{"compound": "Hf2NbCr3N6", "space_group": "P3m1, #156", "system": "at 5 GPa", "method": "DFT (PBEsol)", "unit-cell edge length a [Å]": 3.059, "cell parameter along the c axis [Å]": 14.27, "density [g/cm3]": 9.908, "mean nearest-neighbor separation [Å]": 2.103, "min. Nb–1NN distance [Å]": 2.187, "largest Nb–ligand distance in the first coordination shell [Å]": 2.195}
{"compound": "AgHf", "space_group": "P4/nmm, #129", "method": "DFT (r2SCAN)", "elastic-constant Debye temperature TD [K]": 265.2}